Vanadium substituting for Si complexed with an interstitial F atom in 4H-SiC (4H polytype, charge -2, spin 1, on the hexagonal site of Si, about Cs symmetry, nucleus: V with 1 F at 1.92 Å and 4 C at 2.03 to 2.09 Å, part of the defect and with the most spin) was studied in DD-PBE0 on HSE06 geometries (remark: transition-metal guests' couplings missed their lab check; the orbital term is left out, and may be large), where its isotropic part of the ⁵¹V A tensor equals -71.9 MHz and its axial anisotropy (A$_∥$ − A$_{iso}$)/2 of the ⁵¹V hyperfine tensor equals 8.28 MHz. Vanadium (V, which isn't a vacancy) on Ti's site in anatase TiO2 [I41/amd] (charge +2, spin 1/2, about C1 symmetry, nucleus: V with 6 O at 1.69 to 2.09 Å, part of the defect, 2.09 Å from the atom with the most spin) was studied in HSE06 (remark: transition-metal guests' couplings missed their lab check; a lower, rearranged state exists), where its isotropic part of the ⁵¹V A tensor equals -15.6 MHz and its axial anisotropy (A$_∥$ − A$_{iso}$)/2 of the ⁵¹V hyperfine tensor equals 1.61 MHz.